Computed values

Compound & Symmetry & Case & Theory & Remark & Work function [eV] & observed \\
\hline
hexagonal BiIn (112̄0) & P6̄m2, no. 187 & 8.6 Å slab & r²SCAN & - & 4.19 & - \\
tetragonal Ni₆SiS₂ (100) & I4mm, no. 107 & 6.9 Å slab & r²SCAN & - & 4.77 & - \\
tetragonal AgHoTe₂ (100) & P4̄2₁m, no. 113 & 3.5 Å slab & GGA-PBEsol & - & 5.04 & - \\
hexagonal CrN₂ (112̄0) & P6̄m2, no. 187 & 6.7 Å slab & r2SCAN+rVV10 & doubtful & 3.38 & - \\
orthorhombic VTaSi (001) & Pnma, no. 62 & 15.7 Å slab & r2SCAN+SOC & - & 4.38 & - \\
cubic MoNb₂Ti (110) & F4̄3m, no. 216 & 9.1 Å slab & r²SCAN & - & 4.52 & - \\
monoclinic Bi₅Y₆Te (010) & C2/m, no. 12 & 19.8 Å slab & r2SCAN+D3(BJ) & - & 3.67 & - \\
Sc4ZrCu5 & P4/mmm & (110) surface, 9.0 Å film & HISS & - & 3.72 & - \\
monoclinic NiIrSe₄ & C2/m, no. 12 & 2D sheet, 2 layers thick & DFT-LDA & - & 5.45 & - \\
MoTe₂ & - & Al_Mo defect in a sheet, x_Al = 25% & DFT-LDA & doubtful & 4.99 & - \\
tetragonal Pd₂PtMg₃ (110) & P4/mmm, no. 123 & 12.7 Å slab & vdW-DF-cx & - & 3.80 & - \\
tetragonal Zn₄Pt₅W (101) & P4/mmm, no. 123 & 5.5 Å slab & HSE03 & - & 4.80 & - \\
monoclinic ReMoS₃Se & P2/m, no. 10 & 2D sheet, 4 layers thick & HSE06+D3(BJ) & - & 4.37 & - \\
CuZrHfSi₄ & - & slab model of the (001) surface, thickness ≈ 7 Å, indices referred to the ordered cell, Ag substituted for the outermost Cu & r²SCAN & - & 4.31 & - \\
tetragonal Al₃Ni₂Ta (110) & P4/mmm, no. 123 & 4.0 Å slab & vdW-DF3-opt2 & - & 4.61 & - \\
Ni₅Ge & - & slab model of the (100) surface, approx. thickness 11 Å, Co instead of the outermost Ni & DFT-LDA & - & 4.37 & - \\
orthorhombic CuBa₂O₃ (100) & Immm, no. 71 & 3.8 Å slab & MS-PBEl & doubtful & 1.48 & - \\
Ir8Co & I4/mmm & (110) surface, 11.4 Å film & GGA-PBEsol & - & 5.64 & - \\
monoclinic Ni₂Ti₃Zr₂ (010) & C2/m, no. 12 & 9.7 Å slab & GGA-PBEsol & - & 3.83 & - \\
monoclinic VTi₃C₂N₂ (010) & C2/m, no. 12 & 6.0 Å slab & r2SCAN+D3(BJ) & - & 3.71 & - \\
monoclinic InZr₂ (001) & C2/m, no. 12 & 6.9 Å slab & r2SCAN+rVV10 & - & 3.69 & - \\
YNi4P2 & P42/mnm & (001) surface, 5.3 Å film & MVS & - & 4.04 & - \\
La2PtPd2 & Immm & (100) surface, 12.4 Å film & r²SCAN & - & 3.14 & - \\
orthorhombic NiPt₅Ge₄ (010) & Amm2, no. 38 & 5.2 Å slab & HSE & - & 5.13 & - \\
tetragonal V₃B₂ (100) & P4/mbm, no. 127 & 11.4 Å slab & GGA-PBEsol & - & 4.19 & - \\
monoclinic TiHfN₂ (100) & C2/m, no. 12 & 9.3 Å slab & r²SCAN & - & 3.44 & - \\
ZrTaRu & - & (110) film, about 11 Å thick, with Rh for the outermost Ru & HSE & - & 4.12 & - \\
trigonal Al₃Cu₃Ir₂ (112̄0) & P3m1, no. 156 & 8.3 Å slab & r²SCAN & - & 4.71 & - \\
orthorhombic CrB (100) & - & 8.7 Å slab & OFR2 & - & 4.50 & CrB (Cmcm): work function = 3.02 eV (extrapolated to 0 K from linear high-temperature dependence) \\
tetragonal Ni₂YbGe₂ (100) & I4/mmm, no. 139 & 6.0 Å slab & GGA-PBEsol & - & 4.03 & - \\
monoclinic Pd₂Pt₈Rh (100) & C2/m, no. 12 & 13.6 Å slab & r2SCAN+SOC & - & 4.99 & - \\
monoclinic Na₃SbCo₂O₆ (010) & C2/m, no. 12 & 4.5 Å slab & GGA-PBEsol & - & 3.31 & - \\